Compound, Symmetry, Functional, Harmonic mean of the directional hole effective masses [m₀], GH [GPa], Polycrystalline Young's modulus (Hill) [GPa], "Energy of mixing ΔE_mix (reference states: K₂Ag₂ZrTe₄ and K₂Au₂ZrTe₄, both in space group C222) [meV/atom]", Hill-averaged Poisson ratio, Longitudinal sound speed in the polycrystalline material [km/s]
K2AgAuZrTe4, C222, r2SCAN meta-GGA, 0.732, 8.21, 21.94, 0.962, 0.337, 2.484